Task: estimate the r2SCAN molecular dynamics result for the recoil ejection of Si from the surface of clean Si₀.₅Ge₀.₅(100)-p(2×2) surface with buckled dimers (primary knock-on atom Si, 0.88 Å deeper than the outermost atom, 3 Si–Ge bonds to the slab, directed along the normal toward vacuum, 1.22 nm² cell, 0 K) (remark: not checked against measurements).
Answer: outward kinetic energy left to the Si once it has escaped (estimated after a recoil of 6.391 eV) 0.07 eV and outward kinetic energy left to the Si once it has escaped (estimated after a recoil of 8.62 eV) 2.51 eV

Q: What does r2SCAN molecular dynamics give for the recoil ejection of Si from the surface of bare Si(111), with adatoms and rest atoms (2×2) (kick along the outward normal to the Si atom, which has 3 Si-Si bonds to the surface and lies 0.70 Å below the highest atom, 1.54 nm² cell at 0 K) (remark: not checked against measurements)?
A: The outward kinetic energy left to the Si once it has escaped (estimated after a recoil of 7.681 eV) is 0.28 eV and the outward kinetic energy left to the Si once it has escaped (estimated after a recoil of 9.456 eV) is 2.28 eV.